Calculated properties

r2SCAN on HSE06 geometries run on corundum (alumina), carbon substitutional on aluminum neighboring an yttrium substitutional on aluminum, charge +2, spin 1/2, about C1 symmetry, nucleus: O with 3 Al at 1.82 to 2.01 Å, with the most spin finished: oxygen-17 quadrupole coupling constant (QCC) = -8.93 MHz, integrated spin magnetization in the atom's Voronoi volume = 0.570 electrons
r2SCAN on HSE06 geometries run on monoclinic HfO2 (space group P21/c), Nb on Hf's site next to interstitial O, charge -2, spin 1/2, about C1 symmetry, nucleus: O with 2 Hf at 2.07 to 2.16 Å, 1 Nb at 2.08 Å and 2 O at 2.31 to 2.37 Å, part of the defect, 2.08 Å from the atom with the most spin finished: oxygen-17 quadrupole coupling constant (QCC) = 2.09 MHz, integrated spin magnetization in the atom's Voronoi volume = 0.031 electrons